DFT results

With r2SCAN, we obtain for VMoP<sub>2</sub> in No. 187 a magnetic moment of 0.0 μ_B/atom.
Calculations on Lu<sub>2</sub>Sc<sub>2</sub>NH<sub>4</sub> in No. 164 (wavelength: 720, thickness: 10) with PBE, from the optical spectrum yield a plasma frequency of the conduction electrons of 2.36 eV.
With r²SCAN+rVV10, we obtain for TmAg2AsS4 in Cm a V/N of 20 Å3/atom.
With r²SCAN, of the electrons alone, at long wavelengths, we obtain for KAg<sub>3</sub>Se<sub>2</sub> in No. 12 a linear birefringence of 0.289.
With HSE06, we obtain for CdSn<sub>2</sub>Br<sub>6</sub> in No. 166 a calculated lowest direct bandgap of 2.79 eV.
Calculations on InOI in No. 63 with r²SCAN, averaged at 300 K yield an average hole effective mass of 1.01 m0.
With r²SCAN+rVV10, we obtain for YTe<sub>2</sub>Se in No. 63 a V/N of 28 Å3/atom.
Calculations on Zr<sub>5</sub>Sn<sub>3</sub>O in No. 193 with r2SCAN yield an E<sub>form</sub> of -1.1 eV/atom.
With a thermal average over PBEsol's bands (fitted to HSE06's, with spin-orbit coupling), we obtain for Pb2TeI2 in R-3m (carriers: electrons) a m*<sub>cond</sub> (electrons, HSE06 bands) of 0.190 m0.
Calculations on SbF<sub>4</sub> in No. 5 with r²SCAN+D4 yield a magnetic moment of 0.0 μ_B/atom.
Calculations on CsBrF<sub>4</sub> in No. 12 with HSE06 yield an E<sub>form</sub> of -1.6 eV/atom.
With PBEsol, we obtain for Na3MgPd2Hg4 in P4/mbm (wavelength: 633, thickness: 10) a yellowness (b*) of 5, a metric chroma (C*) of 5, a solar absorption efficiency of a flat surface of 30 %, a visible light transmittance of a film 10 nm thick of 32 %, a width of the hyperbolic energy window of 0.00 eV and a reflectance difference between polarizations at 633 nm of 6 points.